SiH3(NMe2) adsorbed on chlorinated monoclinic HfO2(-111), with 2.3 terminal Cl and 6.9 bridging Cl per nm², molecular adsorption, coverage 0.76 nm⁻² / HSE06-D3//r2SCAN+rVV10 (remark: not checked against measurements) / adsorption energy (negative if bound): -0.55 eV
O-site vacancy in the amorphous phase of InGaZnO<sub>4</sub>, Δμ = 0 relative to ½O<sub>2</sub>, E<sub>F</sub> = CBM, sample 4 with 168 atoms / HISS (remark: a learned potential made the glass; not checked against measurements; the highest saddle's energy is only estimated) / combined formation (lowest) and long-range migration energy, E<sub>f</sub> + E<sub>b</sub>, in the +2 charge state: 4.75 eV
pristine ruthenium (0001) substrate, surface Ru atom (bonded to 9 Ru, and to C of the adsorbate; 0.1 Å above the adsorbate-free surface's top heavy atom) beside the adsorbed product of the step Me* → CH2* + H* (earlier: Me is adsorbed alone), adsorbed at a surface density of 0.99 × 10¹⁴ per cm² / RPBE ΔSCF on r2SCAN+rVV10 geometries (remark: the product may have lower forms) / Ru 3d5/2 BE (vs. E<sub>F</sub>, one-point calibration to experiment): 279.77 eV / Ru 3d5/2 core-level shift with respect to the substrate line: -0.23 eV
the asymmetric 21.8° grain boundary (1 -5 3)/(1 -17 5) (Σ21) in bcc W / RPBE (remark: not checked against measurements) / grain boundary energy: 2.48 J m⁻²
free-standing (010) slab of monoclinic (P21/c) ZrO<sub>2</sub> with 2 cation layers, clean surface / one-shot HSE06 on r2SCAN+rVV10 orbitals and geometries (remark: this method missed its lab check; it may have no barrier to the lower form; only metastable; the k-mesh can miss a band edge) / ionization energy from the bulk VBM at the surface with the higher vacuum level: 8.33 eV / bulk-referenced ionization potential on the side with the lower vacuum level: 8.29 eV
the Σ11 (995)/(-3 -3 13)[1-10] asymmetric tilt grain boundary in fcc Rh / LAK + Landauer transport (remark: the same calculation in r2SCAN missed its lab check; a lower structure may exist; may depend on the cell's size) / resistance-area product: 0.336 fΩ m² / mean reflection coefficient for electrons arriving from the (995) grain: 42.5 % / mean reflection coefficient for electrons arriving from the (-3 -3 13) grain: 45.4 % / Landauer conductance per unit area: 1.307 ×10¹⁵ S/m²
zinc-blende Si<sub>0.5</sub>Ge<sub>0.5</sub>, phosphorus-phosphorus pair (PSi–PGe), ordered alloy, ground-state structure in each charge state / r2SCAN meta-GGA (remark: not checked against measurements) / (+1/0) thermodynamic transition level above the valence band edge: 0.32 eV / pressure coefficient of the (+1/0) transition level relative to the valence band maximum: 7 meV/GPa / pressure coefficient of the energy separation from the (+1/0) level up to the CBM: -25 meV/GPa
single Sn adatom on free-standing monolayer h-BN with an H-terminated six-atom ring vacancy (6 rim atoms, one H each), adsorption site, 72-atom periodic sheet / HSE06+rVV10 on r2SCAN+rVV10 geometries / HOMO energy relative to the vacuum level on the atom's side: -4.25 eV / ε<sub>LUMO</sub> relative to E<sub>vac</sub> on the atom's side: -2.23 eV
amorphous SiO2 with 4.1 OH per nm², C atom (in a molecule with no bond to the surface; bonded to 2 H and 2 C; 0.4 Å above the adsorbate-free surface's top heavy atom; one of 3 alike) of intact adsorbed HexSH, coverage 0.69 per nm² / r2SCAN on r2SCAN+rVV10 geometries (remark: one small patch, and a learned potential made the glass; the surface is metastable, as it has a lower form) / Bader atomic charge q(C) in the electronic ground state: 0.04 e / C Bader charge (core-hole state, incl. hole charge): -1.09 e / screening electrons gained by the adsorbate with the core hole (Bader count, which overstates charge transfer): 0.06 / difference between the highest and lowest initial-state C 1s shifts of like atoms: 0.23 eV
diamond cubic Si (Fd-3m), Au on Si's site next to C on Si's site, net spin 1 μB at charge 0 and 2 μB at charge -1 / DD-r2SCAN (remark: the spin is unsure; such values missed their lab check) / PL FWHM (0 K, electron capture, initial charge 0): 0.11 eV / emission bandwidth at 0 K for hole capture by a center of charge -1: 0.10 eV
electron-impact production of H⁺ from gaseous NiH with neutral Ni and 2 free electrons in the final state / PBE0-D3(BJ)//ωB97X-D3(BJ) (remark: not checked against measurements; the double hybrid and the other functionals disagree) / thermochemical threshold at 0 K: 16.32 eV
gas-phase dissociation Ru(chd)(CO)3 → Ru(CO)3 + chd, chd: 1,3-cyclohexadiene / ωB97M-V//ωB97X-D3(BJ) (remark: not checked against measurements) / BDE(0 K): 2.78 eV